Gd3ScO6 [R-3, no. 148] by DFT (r2SCAN) → DOS effective mass m_d* of the conduction band 0.84 m_0, N_C (300 K) 1.9e+19 cm^-3, energy offset of the next same-spin conduction band 0.16 eV, effective mass (holes) 6.7 m_0, m_dh* 13 m_0, effective density of states in the valence band at 300 K 1.2e+21 cm^-3
LaAgSe2 [Pm, no. 6] by r2SCAN+rVV10 → DOS effective mass m_d* of the conduction band 0.46 m_0, N_C (300 K) 7.8e+18 cm^-3, energy separation between the two lowest conduction bands 1.78 eV, effective mass (holes) 0.59 m_0, m_dh* 1.1 m_0, effective density of states in the valence band at 300 K 2.9e+19 cm^-3